Calculated properties

Q: What does PBEsol ΔSCF on r2SCAN geometries give for substitutional Cu on the Y site (Cu_Y) in cubic yttrium oxide (charge -2, on the Y site with 6 O at 2.25 to 2.33 Å, atom: O with 3 Y at 2.13 to 2.22 Å, 2.6 Å from the defect) (remark: such values missed their lab check)?
A: The O 1s core-electron binding energy shift (ΔCEBE) relative to the pristine lattice is -1.24 eV.

Q: What does TASK on r2SCAN geometries give for GaSb:Se (F-43m, [Se] = 1.1×10²¹ cm⁻³, 6.25% of the Sb sublattice) (periodic impurity array (q = 0), undoped r2SCAN+rVV10 latt. params., w/o SOC) (remark: not checked against measurements)?
A: The E_c(L) − E_CBM in the undoped host is 0.225 eV, the dopant-induced change in the L-valley offset from the conduction band edge is 0.230 eV, the energy of the Δ valley (0.81 of the way from Γ to X) above the conduction band minimum in the undoped host is 0.683 eV and the Δ-valley shift with respect to the CB edge due to doping (valley at 0.81 of Γ→X) is 0.214 eV.

Q: What does r2SCAN on HSE06 geometries give for a complex of a Hf-site vacancy and substitutional W on the Hf site (V_Hf–W_Hf) in ordered Hf0.5Zr0.5O2 (space group Pc, no. 7) (polar orthorhombic phase, Hf and Zr in alternate (001) planes, charge -3, spin 1/2, about C1 symmetry, nucleus: O with 1 W at 2.02 Å, 2 Zr at 2.15 to 2.26 Å and 1 Hf at 2.37 Å, 2.02 Å from the atom with the most spin)?
A: The ¹⁷O C_Q is -2.73 MHz and the ∫(ρ↑ − ρ↓) dV over the atom's Voronoi cell is 0.030 electrons.

Task: estimate the RPBE on r2SCAN geometries result for substitutional Bi on the Zr site (Bi_Zr) in ZrC (zirconium carbide) (space group Fm-3m, no. 225) (remark: not checked against measurements).
Answer: solution energy of Bi relative to bulk Bi and bulk Zr 7.56 eV

Task: estimate the r²SCAN result for V_Si near the interface of HfO2/SiO2 on Si0.75Ge0.25(001) strained to Si (1.6 Å into the Si0.75Ge0.25 from interface 4, the lower (001) face of Si0.75Ge0.25 against SiO2, at a site bonded to 4 Si, Fermi level at the VBM of Si0.75Ge0.25, against Si) (remark: one site in one model; the defect moves or rebonds away from this site; not checked against measurements).
Answer: formation energy, charge state +2 4.34 eV

Q: What does r2SCAN+rVV10 give for W_2 on Ru(0001) with every fcc hollow filled by H (putative ground state, reactive adsorption included) (remark: this method missed its lab check; it reacts with the surface, and a lower structure may well be missing)?
A: The energy released per atom when isolated adatoms aggregate into the cluster (positive if exothermic) is 0.71 eV.

Q: What does r2SCAN molecular dynamics give for the recoil ejection of MoO from the surface of monolayer of MoS2, then modified (S replaced by O: 2.9 per nm²) (kick along the outward normal to the group MoO as a whole with ligands that it shared with its neighbours, which has 4 Mo-S, 1 Mo-O and 2 O-Mo bonds to the surface and whose Mo lies 1.66 Å below the highest atom, 1.40 nm² cell at 0 K, one trajectory after a recoil of 19.29 eV, the departing fragment being the kicked atoms with any ligands that hung on them, less any that have broken away)?
A: The kinetic energy of the leaving fragment in the normal direction, t = 9.31 fs is 15.71 eV, the kinetic energy of the leaving fragment in the normal direction, t = 20.25 fs is 10.00 eV, the kinetic energy of the leaving fragment in the normal direction, t = 32.72 fs is 8.25 eV, the kinetic energy of the leaving fragment in the normal direction, t = 46.12 fs is 7.87 eV, the kinetic energy of the leaving fragment in the normal direction, t = 60.26 fs is 6.91 eV and the kinetic energy of the leaving fragment in the normal direction, t = 75.11 fs is 5.45 eV.

Q: What does HSE give for La on Al's site next to Y on Al's site in α-Al2O3 (space group R-3c) (charge -1, spin 1/2, about C1 symmetry, nucleus: Al with 6 O at 1.83 to 2.01 Å, 2.98 Å from the atom with the most spin) (remark: the isotropic part lacks core polarization)?
A: The ²⁷Al Fermi contact coupling A_iso is 18.2 MHz and the axial part b of the aluminum-27 hyperfine interaction (A∥ = A_iso + 2b) is 0.40 MHz.

Q: What does ωB97M-V/SMD//B3LYP-D4 give for the process CH3C(O)OOH + Ge(GeH3)(OGeH3)3 → CH3COOH + Ge(OGeH3)4 in the aqueous phase (1 molar in pure water, molecules treated as undissociated, explicit solvent omitted) (remark: checked against only a few measurements)?
A: The reaction Gibbs energy Δ_rG at 25 °C is -371.0 kJ/mol and the E_el(products) − E_el(reactants) is -374.8 kJ/mol.

Q: What does r²SCAN give for an O atom (bonded to 1 In, 1 Ga and 1 Zn; 2.66 Å from the defect) at interstitial H (charge -1; as H on metal; nearest metals Zn at 1.7 Å, Zn at 1.8 Å, Zn at 1.9 Å, Ga at 3.5 Å and In at 3.5 Å) in amorphous oxide with a metal composition of In:Ga:Zn = 2:1:3 (remark: not checked against measurements; a learned potential made the glass; usually not the lowest form at this charge; includes a lasting rearrangement of the glass; without the cell's charged background, about 0.2 eV higher per unit of positive charge; with the core hole its sign may differ)?
A: The O 1s XPS binding energy shift (initial-state approximation) referenced to the mean of all O sites in the defect-free film is -0.06 eV and the initial-state O 1s core-level shift (CLS) from the same atom's binding energy in the pristine structure is -0.01 eV.

Q: What does r²SCAN give for a Zn atom (bonded to 4 O at 1.96 to 2.04 Å) (the higher in coupling of 2 such) in amorphous Ga-Zn oxide (Ga:Zn = 1:5) (defect-free, quenched sample 5) (remark: such values missed their lab check; a learned potential made the glass)?
A: The C_Q (e²qQ/h) of ⁶⁷Zn is 42.4 MHz and the EFG tensor asymmetry is 0.08.

Q: What does TASK give for interstitial C near the interface of SiO2 on 4H-SiC(1-100) (1.0 Å into the amorphous SiO2 from interface 2, bonded to 1 C + 3 Si at charge +2, bonded to 1 C + 2 Si at charge -2) (remark: one site in one model; a metastable level in HSE06; its depth differs with its charge; the same calculation in HSE06 missed its lab check)?
A: The E_t − E_v (+2/+1), 4H-SiC is 0.20 eV.

Q: What does r²SCAN give for Mg dissolved in V2N (divanadium nitride) (space group P-31m, no. 162) (chemical potentials bounded by the elemental phases or spontaneous vacancy formation, competing compounds not considered) (remark: this method missed its lab check)?
A: The equilibrium E_a for V-vacancy-assisted diffusion from the ground-state site, V-rich is 5.25 eV and the equilibrium E_a for V-vacancy-assisted diffusion from the ground-state site, N-rich is 3.61 eV.

Q: What does PBE0-D3(BJ)/SMD//B3LYP-D4 give for NH3-assisted hydrolysis of the Ge–Si bond in the SiGe cluster model Ge(OH)3-SiH3 in aqueous solution (associative pathway, 3 additional explicit waters, etchant concentration 1 mol/L) (remark: this method missed its lab check)?
A: The relative Gibbs energy of the post-reaction complex (25 °C, separated reactants as zero) is 20.0 kJ/mol.

Task: estimate the r²SCAN result for Se-doped GaSb (F-43m, 5.5×10²⁰ cm⁻³, 3.12% of Sb sites substituted) (ordered array of charge-neutral dopants, undoped lattice constants from r2SCAN+rVV10) (remark: rough, as the carriers share unlike valleys).
Answer: average linear lattice expansion if the cell were free to relax -0.002 % and fractional lattice constant change divided by dopant number density -0.04 Å3

Task: estimate the DD-r2SCAN result for a complex of a native Ga interstitial and substitutional C on the O site (Ga_i–C_O) in monoclinic gallium oxide (charge-state-specific ground-state geometry) (remark: its two charges lie on unlike sites or axes; not checked against measurements).
Answer: ε(+3/+1) − E_v 2.63 eV, pressure coefficient of ε(+3/+1) − E_V 1 meV/GPa and pressure derivative of the (+3/+1) level depth below the conduction-band minimum 44 meV/GPa

Task: estimate the transition-state theory on r2SCAN+rVV10 result for the reaction C3H7* → H* + C3H6(g) (β-hydride elimination; the group's β H atom goes to the Si atom that bore the alkyl) at the two atoms of one dimer (Si-C3H7 and Si-H) on otherwise H-covered Si(001)-2×1 (2.36 nm² cell) (remark: not checked against measurements).
Answer: log10 of the first-order rate constant for barrier crossing in 1/s at 400 °C -9.4, log10 of the first-order rate constant for barrier crossing in 1/s at 600 °C -4.0, log10 of the first-order rate constant for barrier crossing in 1/s at 800 °C -0.7 and log10 of the first-order rate constant for barrier crossing in 1/s at 1000 °C 1.6

Task: estimate the ωB97M-V/SMD//B3LYP-D4 result for the Sc-O bond scission of Sc(OH)2(H2O)-OSi(OH)3 by water in aqueous solution, as a cluster model of Sc silicate (microsolvated by 3 additional waters, hydrolysis in pure water) (remark: this method missed its lab check; the metal has fewer neighbors than in many solids, so may react far more easily than its film; the metal may hold too few waters; ωB97M-V's barriers on metals are below measured ones; forms with a further bridge, which can be much lower, were left out).
Answer: overall free-energy barrier ΔG‡ (25 °C, largest climb from the reactants or any earlier minimum) 55.0 kJ/mol and decadic logarithm of the Eyring–Polanyi rate per bond in s⁻¹ at 25 °C in neat water 3.1

Q: What does DD-PBE0 on HSE06 geometries give for a complex of an O-site vacancy and substitutional Al on the Hf site (V_O–Al_Hf) in HfO2 (hafnium oxide) (space group Pca21, no. 29) (charge +2, spin 1/2, on the O site with 4 Hf at a mean 2.18 Å, about C1 symmetry, nucleus: Hf with 7 O at 2.01 to 2.32 Å, 2.32 Å from the atom with the most spin) (remark: the electron may be partly the host's own; the isotropic part lacks core polarization)?
A: The isotropic component of the ¹⁷⁷Hf hyperfine tensor is -6.63 MHz and the axial part (A∥ − A_iso)/2 of the ¹⁷⁷Hf hyperfine tensor is 0.30 MHz.

Q: What does PBE0-D3(BJ)/SMD//B3LYP-D4 with no outer waters give for the aqueous conversion of [Y(C2H4NO2)(OH)(H2O)5]⁺ (dodecahedral, singlet, ligand bound by 1 amine N and 1 carboxyl O) to [Y(C2H4NO2)(OH)(H2O)4]⁺ (pentagonal bipyramidal, singlet, ligand bound by 1 amine N and 1 carboxyl O) (balanced by liquid water; ligand, in any protonation state: glycinate) (remark: not checked against measurements)?
A: The Gibbs energy change under standard-state conditions at 25 °C is -8.2 kJ/mol.

Task: estimate the RPBE on rescaled r2SCAN geometries result for a free-standing (111) nanofilm (thickness 1.19 nm) of Au (gold) (space group Fm-3m, no. 225) (thickness: 5 atomic layers, adsorbate: F (ordered, top side only), coverage: 6.8 atoms/nm²).
Answer: Fermi-level DOS normalized per conductor atom 0.321 states/(eV atom)

Task: estimate the HSE06 ΔSCF on r2SCAN+rVV10 geometries result for an F atom (in C4F6; bonded to C; F-C 1.37 Å; one of 3 alike) of reacted hexafluorobutadiene (turned into C5H3F6 (with CH3 from the slab, on Si)) on SiO2(101) (α-cristobalite, 4.9 Si–CH3 nm⁻²) (adsorbed at an areal density of 0.61/nm²) (remark: not checked against measurements; other products may be lower).
Answer: core-level F 1s binding-energy shift relative to F bonded to C in gaseous C4F6, a mean over 6 such atoms -2.42 eV

Q: What does HSE give for an Al-on-N antisite (Al_N) in w-aluminum nitride (net magnetization 0 μB (q = +4), 1 μB (q = +3)) (remark: the same atoms are lower as another defect; one charge is never the lowest (negative U); an unsure charge correction)?
A: The ε(+4/+3) − E_v is 2.52 eV and the E_c − ε(+4/+3) is 3.07 eV.

Q: What does r2SCAN-D4//ωB97X-D3(BJ) give for the gas-phase abstraction by CH3 from Zr(N(CH3)2)4, giving Zr(CH3NCH2)(N(CH3)2)3 + CH4 (remark: the same calculation in ωB97M-V missed its lab check on activation energies)?
A: The ΔH‡ (298 K, doublet path, vs. separated reactants) is 13.8 kJ/mol.